IrCl3 adsorbed on Si-terminated IrSi(011) (axes b < a < c) by detailed balance with unit sticking on r2SCAN+rVV10//rev-vdW-DF2 (remark: the same calculation in rev-vdW-DF2 missed its lab check on binding energies; a bond is so stretched that an adsorbate may be little more than its pieces; some starts fell apart, so it may be short-lived) -> log10(k_des/s⁻¹) at 200 °C -34.2, log10(k_des/s⁻¹) at 300 °C -25.1, log10(k_des/s⁻¹) at 400 °C -18.8
a-In-Ga-O (cation ratio In:Ga = 1:5), O atom (bonded to 1 In and 2 Ga at 1.81 to 2.07 Å), non-defective cell, melt-quench realization 2 by r2SCAN with semicore states (remark: such values missed their lab check; a learned potential made the glass) -> ¹⁷O quadrupolar coupling constant C_Q 5.30 MHz
dissociative electron ionisation of an isolated CHF2O molecule giving neutral COF2, H⁺ and 2 outgoing electrons, parent molecule: difluoromethoxy radical by B2GP-PLYP-D3(BJ)//ωB97X-D3(BJ) (remark: not checked against measurements) -> minimum energy thermochemically required for the reaction at 0 K 13.69 eV
reduced-density amorphous InGaZnO4 (ρ = 5.24 g cm⁻³), O atom (bonded to 2 In, 1 Ga and 1 Zn; to 1 In, 1 Ga and 1 Zn without the defect; 2.72 Å from the defect) at an O vacancy (charge +2; the missing O was bonded to 1 In and 2 Zn; nearest metals Zn at 2.2 Å, In at 2.4 Å, Zn at 3.0 Å, Ga at 3.1 Å and Ga at 3.2 Å) by DFT (r2SCAN) (remark: not checked against measurements; a learned potential made the glass; without the cell's charged background, about 0.2 eV higher per unit of positive charge; with the core hole its sign may differ) -> initial-state O 1s core-level shift (CLS) from the mean O binding energy in the defect-free film 0.92 eV, O 1s binding energy shift in the initial-state approximation, relative to the same atom without the defect 0.98 eV
surface-hydroxylated m-HfO2(-111) (2.3 OH_t and 2.3 OH_br per nm²), F atom (bonded to C; one of 3 alike) of intact adsorbed CF4, at a coverage of 0.76/nm² by r2SCAN+rVV10 -> d(F–C) 1.32 Å, height above the topmost non-hydrogen atom of the adsorbate-free surface 1.8 Å
interstitial H in amorphous In-Ga-Zn-O with an In:Ga:Zn atomic ratio of 2:2:1, sample #1, 168 atoms by DFT (r2SCAN) (remark: a learned potential made the glass; not checked against measurements) -> all-O-site mean energy relative to the global minimum found, q = +1 0.80 eV, spread (standard deviation) of the site energies over all O sites, charge state +1 0.39 eV
pristine Mo(110), F atom (bonded to C, and to Mo of the surface; F-C 1.45 Å, F-surface Mo 2.34 Å; one of 2 alike) of intact adsorbed hexafluorobutadiene, at a coverage of 0.89/nm² by r2SCAN on r2SCAN+rVV10 geometries (remark: at best metastable, as a reacted form is lower) -> initial-state Bader charge of F (no core hole) -0.65 e, q_Bader(F) with the core hole (hole charge included) 0.00 e, increase in the adsorbate's Bader electron population with the core hole (an overestimate of the charge transfer) 0.62, spread of initial-state F 1s binding-energy shifts over like sites (maximum minus minimum) 0.27 eV
a-In–Ga–Zn–O with cation ratio In:Ga:Zn = 10:1:1, O atom (bonded to 3 In at 2.05 to 2.15 Å), non-defective cell, melt-quench realization 1 by r2SCAN with semicore states (remark: such values missed their lab check; a learned potential made the glass) -> ¹⁷O quadrupolar coupling constant C_Q 3.56 MHz
the reaction 2 Ru(acac)2(CO)2(g) + 8 H2(g) + 3 SiH4(g) → Ru2Si3(s) + 10 C2H4(g) + 4 CO(g) + 8 H2O(g), acac: acetylacetonate by optB88-vdW//rev-vdW-DF2 (remark: this method missed its lab check, putting depositions too far uphill) -> reaction energy (electronic) 3.00 eV, reaction Gibbs energy at 200 °C with all gaseous species at partial pressures of 1 bar -3.44 eV, reaction Gibbs energy at 300 °C with all gaseous species at partial pressures of 1 bar -5.03 eV, reaction Gibbs energy at 400 °C with all gaseous species at partial pressures of 1 bar -6.57 eV
the reaction cyclo[CH(SiH3)CHCHCHCH]* → cyclo[CH(SiH2)CHCHCHCH]* + H* on Si-terminated C54-TiSi2(111) by r2SCAN+rVV10//rev-vdW-DF2 (remark: not checked against measurements) -> energy of reaction with all species adsorbed separately -0.38 eV
C (Fd-3m), O on C's site next to a vacancy of C, charge -2, spin 1, about Cs symmetry, nucleus: C with 4 C at 1.54 to 1.56 Å, 4.42 Å from the atom with the most spin, mean of 2 alike by r2SCAN on HSE06 geometries -> Voronoi spin population of the atom 0.030 electrons
the aqueous oxidation of the Si-H bond of Si(GeH3)(SiH3)(OH)-H (a cluster model of SiGe) by peracetic acid, 3 further explicit waters, etchant at 1 mol/L, multistep oxidation by B3LYP-D4/C-PCM (remark: this method missed its lab check) -> free energy rise between the two structures that determine the ωB97M-V barrier (25 °C) 83.1 kJ mol⁻¹